Computed values

Compound  Space group  Case  Theory  Remark  Result
tetragonal Ca-Co-Sn compound CaCoSn  P4/nmm  -  MACE-MPA-0 (machine-learned potential)  -  formation energy -0.33 eV per atom
ScInSe2  R3m  -  HSE06  doubtful  computed band gap 0.25 eV
Pb2HfZrO6  Amm2  1 + 1 superlattice  GGA-PBEsol  -  volume 14.3 Å³ per atom
Cr6SnGe  P-6m2  1 + 1 superlattice  optB86b-vdW  -  formation energy 0.19 eV per atom
CuHg2GaSe2S2  Cm  2 + 2 superlattice  N12-SX  -  computed band gap 0.70 eV
trigonal Ag-La-Pt-Al compound AgLaPt2Al2  P-3m1  -  SevenNet-l3i5 (machine-learned potential)  -  formation energy -0.91 eV per atom
CoPdPt6Ge4  Pm  -  r²SCAN  doubtful: it includes the strain energy of another functional's geometry  formation energy -0.29 eV per atom
tetragonal Cu-In-Sn compound Cu6InSn  P4/mmm  periodic 1/1 multilayer  PET-OMAD-S (machine-learned potential)  -  shear modulus (Hill average) 28.35 GPa; Young's modulus (Hill average) 78.74 GPa; Poisson's ratio (Hill average) 0.389; longitudinal speed of sound in a polycrystal 4.085 km/s; transverse speed of sound in a polycrystal 1.745 km/s; elastic Debye temperature 245.3 K
PbAt2  -  sheet, two layers, parallel, At over a deeper At  r2SCAN+rVV10  -  binding energy of the two layers 0.196 J/m²
Fe6SiGe  Pm-3  1 + 1 superlattice  LDA  -  magnetic moment 1.41 μB per atom
orthorhombic Pd-Sn compound Pd5Sn  Cmmm  -  rMS-RPBEl  -  reflectance at 589 nm 61.68 %; refractive index at 589 nm 2.363; extinction coefficient at 589 nm 3.655; refractive index at 193 nm 1.320; extinction coefficient at 193 nm 1.636
hexagonal In-Cu compound InCu  P6_3/mmc  -  r²SCAN  -  formation energy 0.01 eV per atom